DFT results

r²SCANh predicts that Cu16ZnGa6ZrB8S32 [P1, triclinic] has a formation energy per atom of -0.62 eV/atom.
r2SCAN meta-GGA gives FeB2 [P213] a formation energy per atom of 0.18 eV/atom.
HSE06 hybrid DFT gives α-BiNbO4 a formation energy per atom of -2.14 eV/atom.
r2SCAN meta-GGA predicts that CsCu6O8 [C2/m, monoclinic] has a formation energy per atom of -0.69 eV/atom.
r2SCAN meta-GGA predicts that half-Heusler ScAuSn [F-43m, cubic] has a formation energy per atom of -0.85 eV/atom.
r2SCAN meta-GGA predicts that TiCuSi [P4/nmm, tetragonal] has a formation energy per atom of -0.56 eV/atom.
r²SCAN+U predicts that AgAuV2Mo2O12 [P2/c, monoclinic] has a formation energy per atom of -1.74 eV/atom.
r2SCAN meta-GGA gives Ti3Ga2Sn [Immm, orthorhombic] a formation energy per atom of -0.42 eV/atom.